Calculated properties

At the RPBE//r2SCAN+rVV10 level, the etch reaction CaF2(s) + 2 HNMe2(g) → Ca(NMe2)2(g) + 2 HF(g) of CaF2 bulk phase (Fm-3m) (remark: only r2SCAN+rVV10 has a lab check's verdict) shows an overall reaction energy, normalised to the number of atoms removed of 6.55 eV. According to r2SCAN+rVV10, the reaction Zr* + 4 F* + 3 SiH4(g) → Zr vacancy + ZrH3F(g) + 3 SiH3F(g) at a top Zr atom (originally bonded to 6 F) on ZrF4 in the amorphous phase (A = 1.39 nm² per surface cell) (remark: this method missed its lab check on which materials etch; one site of one small amorphous model) has an overall reaction energy, normalised to the number of atoms removed of 6.61 eV. At the ωB97M-V//r2SCAN+rVV10 level, the etch reaction BaF2(s) + 2 HCl(g) → BaCl2(g) + 2 HF(g) of BaF2 bulk phase (Fm-3m) (remark: only r2SCAN+rVV10 has a lab check's verdict) shows an overall reaction energy, normalised to the number of atoms removed of 3.60 eV. According to ωB97M-V//r2SCAN+rVV10, the reaction Sc* + 3 F* + 2 HNMe2(g) → Sc vacancy + ScF(NMe2)2(g) + 2 HF(g) at a top Sc atom (originally bonded to 6 F) on sixfold-coordinated site on ScF3(100) (A = 1.62 nm² per surface cell) (remark: r2SCAN+rVV10 missed its lab check on which materials etch; includes a rearrangement of the surface; the vacancy's form may be peculiar to r2SCAN+rVV10) has an overall reaction energy, normalised to the number of atoms removed of 7.23 eV. According to ωB97M-V//r2SCAN+rVV10, the etch reaction HfF4(s) + 2 THF(g) → HfF4(THF)2(g) of bulk HfF4 (C2/c) (remark: only r2SCAN+rVV10 has a lab check's verdict) has an overall reaction energy, normalised to the number of atoms removed of 0.69 eV. According to RPBE//r2SCAN+rVV10, the reaction Sn* + 4 F* + en(g) → Sn vacancy + SnF4(en)(g) (en = ethylenediamine) at a top Sn atom (originally bonded to 6 F) on SnF4(001) facet (A = 1.65 nm² per surface cell) (remark: not checked against measurements) has an overall reaction energy, normalised to the number of atoms removed of -0.10 eV. At the RPBE//r2SCAN+rVV10 level, the etch reaction CuCl(s) + HNMe2(g) → Cu(NMe2)(g) + HCl(g) of bulk CuCl (F-43m) (remark: only r2SCAN+rVV10 has a lab check's verdict) shows an overall reaction energy, normalised to the number of atoms removed of 2.72 eV. According to RPBE//r2SCAN+rVV10, the reaction Mn* + 2 Cl* + 2 H(Me2amd)(g) → Mn vacancy + Mn(Me2amd)2(g) + 2 HCl(g) (Me2amd = N,N'-dimethylacetamidinate) at a top Mn atom (originally bonded to 5 Cl) on MnCl2(10-14) (1.58 nm² cell) (remark: r2SCAN+rVV10 missed its lab check on which materials etch) has an overall reaction energy, normalised to the number of atoms removed of 2.38 eV. According to HSE06-D3(BJ)//r2SCAN+rVV10, the reaction Al* + 3 F* + 2 Hdmae(g) → Al vacancy + AlF(dmae)2(g) + 2 HF(g) (dmae = 2-dimethylaminoethoxide) at a top Al atom (originally bonded to 3 F and 3 O) on fluorinated α-Al2O3(0001), with 10.2 F per nm² (in a rebuilt form of the surface, 1.37 nm² cell) (remark: r2SCAN+rVV10 missed its lab check on which materials etch; the surface has many rebuilt forms, and lower ones may exist) has an overall reaction energy, normalised to the number of atoms removed of 3.57 eV. At the RPBE//r2SCAN+rVV10 level, the etch reaction 1/2 Ga2O3(s) + 3 Hdmae(g) → Ga(dmae)3(g) + 1.5 H2O(g) (dmae = 2-dimethylaminoethoxide) of bulk Ga2O3 (C2/m) (remark: only r2SCAN+rVV10 has a lab check's verdict) shows an overall reaction energy, normalised to the number of atoms removed of 0.57 eV. According to r2SCAN+rVV10, the etch reaction 1/2 Sc2O3(s) + 3 CF3COOH(g) → Sc(CF3COO)3(g) + 1.5 H2O(g) of bulk Sc2O3 (Ia-3) has an overall reaction energy, normalised to the number of atoms removed of 0.76 eV. At the ωB97M-V//r2SCAN+rVV10 level, the reaction In* + 3 F* + 2 NMe3(g) → In vacancy + InF3(NMe3)2(g) at a top In atom (originally bonded to 3 O and 3 F) on fluorinated (111) facet of bixbyite In2O3 carrying 3.4 F per square nanometre (A = 1.78 nm² per surface cell) (remark: not checked against measurements) shows an overall reaction energy, normalised to the number of atoms removed of 3.55 eV. At the HSE06-D3(BJ)//r2SCAN+rVV10 level, the reaction Al* + 3 F* + DME(g) → Al vacancy + AlF3(DME)(g) (DME = 1,2-dimethoxyethane) at a top Al atom (originally bonded to 5 F) on α-AlF3(01-12) at its fivefold-coordinated site (A = 1.92 nm² per surface cell) (remark: not checked against measurements) shows an overall reaction energy, normalised to the number of atoms removed of 3.66 eV. At the rev-vdW-DF2//r2SCAN+rVV10 level, the reaction Sn* + 4 F* + 3 HCOOH(g) → Sn vacancy + SnF(HCOO)3(g) + 3 HF(g) at a top Sn atom (originally bonded to 5 O and 1 F) on fluorine-terminated rutile SnO2(110) at 9.3 F nm⁻² (A = 1.29 nm² per surface cell) (remark: r2SCAN+rVV10 missed its lab check on which materials etch; sensitive to the slab's thickness) shows an overall reaction energy, normalised to the number of atoms removed of 4.24 eV. At the rev-vdW-DF2//r2SCAN+rVV10 level, the reaction W* + 2 CO(g) → W(CO)2(g) at the added W atom (originally bonded to 4 W) on W(110) with an adatom (1.77 nm² cell) (remark: not checked against measurements) shows an overall reaction energy, normalised to the number of atoms removed of 3.39 eV. At the r2SCAN+rVV10 level, the etch reaction 1/2 Cu2O(s) + CF3COOH(g) → Cu(CF3COO)(g) + 0.5 H2O(g) of Cu2O bulk phase (Pn-3m) shows an overall reaction energy, normalised to the number of atoms removed of 2.56 eV.